DFT results

We ran r2SCAN meta-GGA on MoS$_{8}$V$_{2}$ (Cmm2, No. 35) and found that its volume is 27.3 Å³/atom.